Calculated properties

Task: estimate the DFT (r2SCAN) result for a free-standing (110) slab, 1.3 nm thick, of Al3Sc (space group Pm-3m) (9 atomic layers, both faces Al-terminated, with 4.2 F atoms/nm² adsorbed in an ordered layer on the top face, 300 K, current along [001]) (remark: not checked against measurements).
Answer: ballistic Landauer conductance per width 9.44 G₀/nm, ballistic electrical conductance divided by cross-section area 0.563 ×10¹⁵ S/m², ballistic conductance per unit area relative to bulk 0.969, CRTA conductivity divided by the bulk value at identical τ 0.674 and ballistic conductance normalized to the clean-film value in the same crystallographic direction 0.912

Q: What does RPBE give for Fe_1 on Ta(110) (unreacted with the surface) (remark: the same calculation in r2SCAN+rVV10 missed its lab check)?
A: The −E_ads, relative to the free atom (positive for stable adsorption) is 3.98 eV.

Task: estimate the PBEsol (partly with r²SCAN force constants) + T-matrix and Boltzmann transport result for a sulfur-for-germanium substitution in zinc blende Ge0.5Si0.5 (space group F-43m) (ordered model, neutral, 1e20 defects/cm³, 300 K, relaxation-time approximation) (remark: the same calculation in r2SCAN missed its lab check; rough, as its electronic state depends on the k-points; the real, disordered material conducts heat much less well; the force constants are rough).
Answer: phonon frequency at 50% thermal conductivity accumulation 2.0 THz and mean free path below which phonons carry 50% of the heat 75 nm

Task: estimate the harmonic transition-state theory on RPBE//rev-vdW-DF2 result for the reaction SiH4* + Cl* → SiH3* + HCl* on Rh(211) precovered with 5.6 Cl per nm² (1.07 nm² cell) (remark: an adsorbed state may be short-lived; only a state on top of the layer, and a chemisorbed one may have been missed; it may split as it lands; only an estimate, as no saddle converged).
Answer: log10 of the forward rate constant in s⁻¹ at 200 °C, per site at unit coverages 1.8, log10 of the forward rate constant in s⁻¹ at 300 °C, per site at unit coverages 3.4 and log10 of the forward rate constant in s⁻¹ at 400 °C, per site at unit coverages 4.5

Q: What does ωB97M-V//ωB97X-D3(BJ) give for gaseous Re(CH3CH(CH3)O)Cl4?
A: The GS spin multiplicity is 3.

Q: What does HISS give for a pair made of hydrogen in an interstitial position and a nitrogen self-interstitial in wurtzite GaN (net spin 0 μB at charge +2 and 1 μB at charge +1) (remark: the pair isn't bound at some charges)?
A: The ΔQ (+2/+1) is 2.80 amu^½ Å and the peak atomic displacement for the +2/+1 charge-state pair is 0.24 Å.

Q: What does r²SCAN+rVV10//rev-vdW-DF2 give for the reaction TaHCp2(NH)* → TaCp2(NH)* + H* on N-terminated ε-TaN(10-11) (remark: this method puts whole depositions too far uphill)?
A: The ΔEr (each adsorbed species calculated separately) is -0.55 eV.

Task: estimate the RPBE result for Ta diffusion along the coincidence interface of Mo(110) with Ti-terminated TiN(111) (matched at 14:13 surface cells, rotated by 0.8°, TiN strained by 0.2% and -2.7%) (remark: the same calculation in r2SCAN missed its lab check; an idealized interface).
Answer: E_seg relative to the most stable bulk Mo site (negative = bound) 0.09 eV

Task: estimate the r²SCAN-D4/SMD//B3LYP-D4 result for F⁻-induced Si–Si bond scission in the silicon model cluster Si(SiH3)(OH)2–SiH3 in water (4 further explicit waters, etchant at 1 mol/L, associative path) (remark: this method missed its lab check; in ωB97M-V/SMD it lies below a neighboring minimum, so is no barrier from that side).
Answer: Gibbs free energy of TS3 (H transfer) relative to the separated reactants at 25 °C 7.2 kJ mol⁻¹

Task: estimate the HSE06 ΔSCF on r²SCAN+rVV10 geometries result for a surface O atom (bonded to H and 2 La, and to Zr of the adsorbate; donating an H bond to O; 0.1 Å above the adsorbate-free surface's top heavy atom) beside the adsorbed product of the step O-H* + Zr(NEtMe)4 → O-Zr(NEtMe)3* + HNEtMe on hydroxylated h-La2O3(0001) with 10.0 OH nm⁻² (coverage 0.83 per nm²) (remark: its lab check passed, but had no case like this; one of several forms of this termination; the surface is metastable, as it has a lower form; the product may have lower forms; a little less sure, as it converged slowly).
Answer: O 1s binding energy (referenced to the vacuum level of the adsorbate-free surface, calibrated to one measured line) 534.63 eV

Task: estimate the rev-vdW-DF2//r²SCAN+rVV10 result for a neutral As atom on P's site in clean InP (110) facet (1.47 nm² cell) (remark: r2SCAN+rVV10 missed its lab check).
Answer: segregation energy from the 6th layer to the outermost layer, negative when segregation is favoured -0.26 eV, segregation energy, 6th atomic layer → 2nd atomic layer (negative = favourable) -0.02 eV, total-energy difference E_3rd layer − E_6th layer -0.04 eV and E(layer 4) − E(layer 6) 0.00 eV

Task: estimate the r²SCAN with HSE06 band edges result for a strontium-for-tellurium substitution in alpha-TeO2 (remark: a charge may not be stable; the host's gap may be too narrow; the carriers probably lie mostly on the host's atoms).
Answer: (0/-2) level relative to the valence band maximum 1.30 eV and (0/-2) level's depth below the conduction band minimum 2.86 eV

Q: What does LAK on r²SCAN geometries give for an O atom (bonded to 3 Ga and 1 Zn; 3.70 Å from the defect) at interstitial H (charge -1; as H on metal; nearest metals Ga at 1.5 Å, Ga at 2.4 Å, Ga at 2.6 Å, Ga at 3.0 Å and Ga at 3.1 Å) in amorphous oxide of Ga and Zn in the atomic ratio 5:1 (remark: such values missed their lab check; a learned potential made the glass; usually not the lowest form at this charge)?
A: The ¹⁷O NMR quadrupolar coupling parameter C_Q is 3.30 MHz.

Q: What does r²SCAN+rVV10 give for the short-circuited TaN(111)/Pca2_1-Hf0.5Zr0.5O2(001)/TaN(111) heterostructure with each electrode terminated by its Ta plane (8 cation planes thick, ordered alloy, rock-salt TaN strained to fit the film, abrupt single-domain model, polarization counted from cubic fluorite, with 1/2 O removed and 1/2 F added for each outermost cation at its top interface, polarized toward the top interface) (remark: the same calculation in HSE06 missed its lab check; an electrode reconstructed)?
A: The n-type SBH (polarization away from the interface) is 0.85 eV, the electron Schottky barrier height with polarization pointing toward the interface is 1.58 eV, the hole barrier Φh at the interface with negative bound polarization charge is 3.76 eV and the φBp at the interface where P points from the film into the electrode is 3.04 eV.

Task: estimate the RPBE//r²SCAN+rVV10 result for the etch step (*O)2SiF(OH) + HF(g) + NH3(g) → (*O)SiF2(OH) + *OH + NH3(g) (HF breaking the Si-O back bond, with NH3 as the proton's relay) on hydroxylated α-quartz SiO2(0001) with 9.7 geminal silanols per nm² (1.44 nm² cell) (remark: not checked against measurements).
Answer: overall reaction energy, separated reactants to separated products -0.04 eV, energy of reaction from the isolated reactants to the adsorbed products, without desorption 0.45 eV and energy of the desorbed gaseous product relative to its adsorbed state -0.48 eV

Q: What does DFT (PBEsol) give for the band of the bend of SiH bonded to three Si (6 modes per cell) at the reacting site before the step Si-H* + CoCp2 → Si-C5H5* + CoH(C5H5) on H–Si(100)(2×1) with one Si–H bond per dimer atom (1.2 nm² cell)?
A: The intensity-weighted average harmonic wavenumber is 582 1/cm.